Calculated properties

| Compound | Space group | Functional | Heat of formation [eV/atom] |
|---|---|---|---|
| TaNbC | P3m1 | PBE | -0.61 |